{"compound": "hexagonal LaPbPd(10-10)", "space_group": "#189", "system": "13.4 Å film", "method": "r²SCAN", "mean distance to the closest neighbouring atom [Å]": 2.961, "slab thickness between the outermost nuclei [Å]": 11.90, "minimum nearest-neighbour distance [Å]": 2.872}
{"compound": "tetragonal AlBiPt2Zr2(110)", "space_group": "#122", "system": "4.5 Å film", "method": "r²SCAN", "mean distance to the closest neighbouring atom [Å]": 2.588, "slab thickness between the outermost nuclei [Å]": 3.043, "minimum nearest-neighbour distance [Å]": 2.468}
{"compound": "rhombohedral Fe4Mn(0001)", "space_group": "#166", "system": "8.0 Å film", "method": "GGA-PBEsol", "mean distance to the closest neighbouring atom [Å]": 2.315, "slab thickness between the outermost nuclei [Å]": 6.939, "minimum nearest-neighbour distance [Å]": 2.298}
{"compound": "CsSrBiBr6", "space_group": "P312", "system": "(11-20) surface, 3.8 Å film", "method": "GGA-PBEsol", "mean distance to the closest neighbouring atom [Å]": 2.836, "slab thickness between the outermost nuclei [Å]": 3.692, "minimum nearest-neighbour distance [Å]": 2.692}
{"compound": "monoclinic Ag6MgPd2(001)", "space_group": "#12", "system": "12.0 Å film", "method": "r²SCAN", "mean distance to the closest neighbouring atom [Å]": 2.792, "slab thickness between the outermost nuclei [Å]": 10.19, "minimum nearest-neighbour distance [Å]": 2.728}
{"compound": "cubic CmPd3(111)", "space_group": "#221", "system": "7.1 Å film", "method": "GGA-PBEsol", "remark": "not the ground state", "mean distance to the closest neighbouring atom [Å]": 2.828, "slab thickness between the outermost nuclei [Å]": 4.885, "minimum nearest-neighbour distance [Å]": 2.812}
{"compound": "rhombohedral AuNa2Rb3Sb2(10-10)", "space_group": "#166", "system": "8.3 Å film", "method": "r²SCAN", "mean distance to the closest neighbouring atom [Å]": 3.098, "slab thickness between the outermost nuclei [Å]": 11.01, "minimum nearest-neighbour distance [Å]": 2.600}
{"compound": "cubic AgHfInPd(110)", "space_group": "#216", "system": "9.3 Å film", "method": "r²SCAN", "mean distance to the closest neighbouring atom [Å]": 2.763, "slab thickness between the outermost nuclei [Å]": 7.913, "minimum nearest-neighbour distance [Å]": 2.685}
{"compound": "tetragonal Ir2NbTiY(100)", "space_group": "#119", "system": "4.3 Å film", "method": "r²SCAN", "mean distance to the closest neighbouring atom [Å]": 2.478, "slab thickness between the outermost nuclei [Å]": 2.278, "minimum nearest-neighbour distance [Å]": 2.336}
{"compound": "monoclinic Al4AsGaP4(010)", "space_group": "#8", "system": "7.8 Å film", "method": "HSE", "mean distance to the closest neighbouring atom [Å]": 2.340, "slab thickness between the outermost nuclei [Å]": 6.460, "minimum nearest-neighbour distance [Å]": 2.315}
{"compound": "rhombohedral SSbSc2(11-20)", "space_group": "#160", "system": "9.3 Å film", "method": "r²SCAN", "mean distance to the closest neighbouring atom [Å]": 2.606, "slab thickness between the outermost nuclei [Å]": 8.431, "minimum nearest-neighbour distance [Å]": 2.496}
{"compound": "Sc2RuIr", "system": "(110) film, about 9 Å thick, with Pt for the outermost Ir", "method": "GGA-PBEsol", "mean distance to the closest neighbouring atom [Å]": 2.703, "thickness between the outermost atoms [Å]": 6.803, "substituent–host NN distance in the slab [Å]": 2.679}
{"compound": "tetragonal O4Ra2Zr(100)", "space_group": "#139", "system": "10.5 Å film", "method": "HSE", "mean distance to the closest neighbouring atom [Å]": 2.280, "slab thickness between the outermost nuclei [Å]": 8.486, "minimum nearest-neighbour distance [Å]": 1.991}
{"compound": "LaBi3", "system": "(100) film, about 9 Å thick ({110} on the underlying tetragonal axes), with Pb for the outermost Bi", "method": "GGA-PBEsol", "mean distance to the closest neighbouring atom [Å]": 3.238, "thickness between the outermost atoms [Å]": 7.534, "substituent–host NN distance in the slab [Å]": 3.449}
{"compound": "InGa3AlP5", "space_group": "Cm", "system": "(010) surface, 3.9 Å film", "method": "HSE", "mean distance to the closest neighbouring atom [Å]": 2.310, "slab thickness between the outermost nuclei [Å]": 2.642, "minimum nearest-neighbour distance [Å]": 2.284}
{"compound": "trigonal Ce2N2Se(11-20)", "space_group": "#164", "system": "3.9 Å film", "method": "HSE", "mean distance to the closest neighbouring atom [Å]": 2.247, "slab thickness between the outermost nuclei [Å]": 2.315, "minimum nearest-neighbour distance [Å]": 2.063}